PET-OMat-S+D3(BJ) (machine-learned potential) predicts that a Si_Te center in HgTe [F-43m, #216] (1 in 27) has a substitutional energy of 1.5 eV. r2SCAN meta-GGA predicts that a Vac_Si^× center (site 2 of 2) in C7Si6Sn [R3, #146] (28-atom cell) has a mean outward displacement of first-shell atoms from the defect site of 0.215 Å and a maximum displacement of a host atom from its unrelaxed position of 0.249 Å.